Computed values

In in place of Zn at the 180° domain wall on (21-30) in wurtzite ZnO, an IDB* with a kink every 2½ cells, whose step moves those kinks, charge +1, one defect per 89 Å² of wall
functional: LDA on r2SCAN+rVV10 geometries
remark: not checked against measurements
domain-wall motion barrier without the defect, for the same wall area: 0.524 eV